Calculated properties

crystal & space group & system & functional & mean nearest-neighbor separation [Å] & shortest center-to-vertex distance in the Sc coordination polyhedron [Å] & first-shell Sc bond distance (max.) [Å] \\
\hline
Y$_{3}$Sc$_{2}$In$_{3}$N$_{8}$ & Pm & uniaxial [010] strain of +3%, laterally clamped & GGA-PBE & 2.192 & 2.100 & 2.231 \\